Computed values

normal-density amorphous SiO₂ prepared by bond switching with a single Ca interstitial, mean over cells' lowest sites | r2SCAN+rVV10 on r2SCAN geometries (remark: not checked against measurements; the glass is a bond-switching model) | (+2/0) charge transition level above the VBM 3.83 eV
wurtzite AlN with La on 16.7% of the cation sites, stress-free, one quasi-random Al40La8N48 cell | DFT-HSE06 (remark: the same calculation in r2SCAN+rVV10 missed its lab check) | high-frequency dielectric constant perpendicular to the c axis 4.90 | high-frequency dielectric constant parallel to the c axis 5.02